Ni5Co4Fe4 in I4/m, (100)-oriented surface, 13.4 Å thick
functional: r²SCAN
surface energy σ: 2.62 J m⁻²